Mg3ScNi4 [P4/mmm], neutral Ni vacancy (next to 8 Mg and 6 Ni), 32-atom cell, from the pure elements by DFT-LDA (remark: doubtful: it includes the strain energy of another functional's geometry) -> formation energy 0.47 eV
ordered Hf0.5Ti1.5Ga [No. 26], neutral antisite titanium on the gallium sublattice (next to 1 Hf and 8 Ti), 24-atom cell, from the pure elements by r2SCAN meta-GGA -> formation energy 1.99 eV
ordered PbS0.125Se0.875 [No. 47], neutral antisite sulfur on the selenium sublattice (site 2 of 4), 32-atom cell, from the pure elements by HSE06 hybrid DFT (remark: doubtful: it includes the strain energy of another functional's geometry) -> formation energy 0.12 eV
Zn3PtY2 [No. 25], neutral zinc monovacancy (next to 3 Zn), 24-atom cell, from the pure elements by DFT (PBEsol) -> formation energy 1.51 eV
ZnN6 [No. 1], neutral silver in an interstitial position, 28-atom cell, Zn-rich by HSE06 hybrid DFT (remark: doubtful: it includes the strain energy of another functional's geometry) -> formation energy 3.05 eV
ordered Ga0.75Al0.25P0.5Sb0.5 [No. 38], neutral aluminum monovacancy, 32-atom cell, from the pure elements by r2SCAN meta-GGA -> formation energy 2.84 eV
CaMn4Al8 [Immm], neutral Al vacancy (14-fold site), 26-atom cell, from the pure elements by r2SCAN meta-GGA (remark: doubtful: the cells may be in different spin or electronic states, so their differences needn't come from the stated change) -> formation energy -0.08 eV
LaCa6Te8 [No. 139], neutral tellurium self-interstitial, 30-atom cell, from the pure elements by PET-OMAD-S (machine-learned potential) -> formation energy 0.70 eV
HfAlC2 [P4/mmm], neutral Hf vacancy, 32-atom cell, from the pure elements by PET-OMAD-S (machine-learned potential) -> formation energy 9.04 eV
PdPt4MnAs [No. 123], neutral palladium self-interstitial, 28-atom cell, from the pure elements by PET-OMat-S (machine-learned potential) -> formation energy 1.35 eV
Ru2YGeC [No. 63], neutral antisite ruthenium on the germanium sublattice, 30-atom cell, from the pure elements by DFT (PBEsol) -> formation energy 1.49 eV
Pt4Zr3Sb4 [No. 121], neutral platinum monovacancy, 33-atom cell, from the pure elements by r2SCAN meta-GGA -> formation energy 2.41 eV
Zr2Al2Si2C5 [R-3m], neutral Al vacancy, 33-atom cell, from the pure elements by PET-OMat-S (machine-learned potential) -> formation energy 4.11 eV
Sn3TaS6Se2, neutral sulfur monovacancy (site 6 of 6) in a sheet, 36-atom cell, from the pure elements by DFT (PBEsol) -> formation energy 1.90 eV
PdCoO3 [No. 148], neutral oxygen monovacancy, 40-atom cell, from the pure elements by r2SCAN meta-GGA -> formation energy 1.86 eV
K2PdF3Cl [Amm2], neutral Cl-on-Pd antisite, 28-atom cell, from the pure elements by HSE06 hybrid DFT (remark: doubtful: it includes the strain energy of another functional's geometry) -> formation energy 4.35 eV
LaYO3 [P-6m2], neutral La vacancy, 30-atom cell, from the pure elements by LAK (remark: doubtful: it includes the strain energy of another functional's geometry) -> formation energy 11.09 eV
GaIn2Mg6 [No. 189], neutral carbon in an interstitial position, 27-atom cell, from the pure elements by DFT-LDA (remark: doubtful: it includes the strain energy of another functional's geometry) -> formation energy 2.05 eV
cubic Laves phase Mo2Zr, neutral antisite zirconium on the molybdenum sublattice, 24-atom cell, Zr-rich by r2SCAN meta-GGA (remark: doubtful) -> formation energy 0.58 eV
ordered Zr0.5Ti0.5Pd7 [No. 123], neutral antisite titanium on the palladium sublattice (site 3 of 5), 32-atom cell, from the pure elements by MACE-MPA-0 (machine-learned potential) -> formation energy -2.20 eV
Cr5B2Ge [No. 140], neutral antisite germanium on the boron sublattice, 32-atom cell, from the pure elements by HSE06 hybrid DFT (remark: doubtful: it includes the strain energy of another functional's geometry) -> formation energy 2.80 eV
Cu7BiO12 [Im-3], neutral O vacancy, 40-atom cell, from the pure elements by DFT (PBEsol) -> formation energy 1.01 eV
Zr2ScBa3O9 [No. 164], neutral oxygen monovacancy (next to 2 Zr), 30-atom cell, from the pure elements by SevenNet-0 (machine-learned potential) -> formation energy 0.64 eV
ordered Zr0.25Ti0.75Zn2 [No. 156], neutral titanium monovacancy (next to 3 Ti, 12 Zn and 1 Zr), 36-atom cell, from the pure elements by DFT (PBEsol) -> formation energy 2.29 eV
SnHfS4 [No. 12], neutral hafnium monovacancy, 36-atom cell, from the pure elements by r2SCAN+D3(BJ) -> formation energy 7.75 eV
InAl5N3As3 [Cm], neutral Al-on-As antisite (site 2 of 3), 36-atom cell, from the pure elements by r2SCAN+D3(BJ) (remark: doubtful: it includes the strain energy of another functional's geometry) -> formation energy 2.99 eV
RuLaBa2O6 [No. 148], neutral barium monovacancy, 30-atom cell, from the pure elements by SevenNet-l3i5 (machine-learned potential) (remark: not the ground state) -> formation energy 6.23 eV
Nb4SrLi3O12 [No. 204], neutral oxygen monovacancy, 40-atom cell, from the pure elements by r2SCAN+rVV10 -> formation energy 6.67 eV
PdV4S8 [No. 119], neutral oxygen in an interstitial position, 26-atom cell, from the pure elements by HSE06 hybrid DFT (remark: doubtful: it includes the strain energy of another functional's geometry) -> formation energy -5.01 eV
Al3Ag4 [No. 146], neutral aluminum monovacancy, 28-atom cell, Ag-rich by PET-OMat-S (machine-learned potential) -> formation energy 0.32 eV
Ba5As2 [No. 2], neutral barium monovacancy (3-fold site), 28-atom cell, As-rich by vdW-DF3-opt2 (remark: doubtful: it includes the strain energy of another functional's geometry) -> formation energy 0.05 eV
Rh4YSr2Sb3 [No. 115], neutral rhodium monovacancy (site 3 of 3), 30-atom cell, from the pure elements by DFT (PBEsol) -> formation energy 0.86 eV